Calculated properties

RbPu2Br5 (space group I4/mcm) was studied in r²SCAN+U, where its ΔH_f equals -1.96 eV per atom.